HfTiPt2W2 intermetallic [No. 44] by GGA-PBEsol => ΔHf -0.33 eV per atom
indium aluminum selenide InAlSe3 [No. 155] by PET-OMAD-S (machine-learned potential) => ΔHf -0.61 eV per atom
Pb2Ag2SeTeF2 [No. 99] by PET-MAD-S 1.6 (machine-learned potential) => ΔHf -1.16 eV per atom
gallium iron nitride GaFeN8 [No. 2] by SevenNet-l3i5 (machine-learned potential) => ΔHf 0.63 eV per atom
hafnium indium oxide Hf2InO [No. 160] by GGA-PBEsol => ΔHf -1.27 eV per atom
BaSr2Pb3SeS5 [No. 8] by r2SCAN meta-GGA => ΔHf -1.55 eV per atom
indium chromium nickel oxide In3CrNi2O6 [No. 12] by r2SCAN+rVV10 => ΔHf -1.35 eV per atom
In3GaTe2SeS [No. 8] by DFT-LDA => ΔHf -0.42 eV per atom
aluminum zinc phosphide Al3ZnP2 [No. 12] by GGA-PBEsol => ΔHf 0.09 eV per atom
thallium indium palladium fluoride TlInPd2F6 [No. 225] by DFT-LDA (remark: doubtful: it includes the strain energy of another functional's geometry) => ΔHf -1.45 eV per atom
tin carbide Sn3C5 [No. 215] by GGA-PBEsol => ΔHf 1.14 eV per atom
MoPt2Ag intermetallic [No. 123] by MACE-MPA-0 (machine-learned potential) => ΔHf -0.22 eV per atom
Zr2AgZn6 intermetallic [No. 191] by GGA-PBEsol => ΔHf -0.21 eV per atom
palladium ruthenium silicide Pd3RuSi8 [No. 221] by AM05 => ΔHf -0.37 eV per atom
Lu2Pd2PBiO2 [No. 99] by GGA-PBEsol => ΔHf -1.78 eV per atom
Cs4RbCuO2Te [No. 123] by DFT-LDA (remark: doubtful: it includes the strain energy of another functional's geometry) => ΔHf -1.19 eV per atom